HfPd5CoGe4 in Amm2
functional: PET-OMat-S (machine-learned potential)
remark: doubtful: the cell and its end members may not have kept one structure
mixing energy relative to Co6HfGe4 and Pd6HfGe4 in the P-6m2 structure: 10.08 meV per atom

Co5PdHfGe4 in Amm2
functional: rMS-RPBEl
remark: doubtful: it includes the strain energy of another functional's geometry
mixing energy relative to Co6HfGe4 and Pd6HfGe4 in the P-6m2 structure: 27.76 meV per atom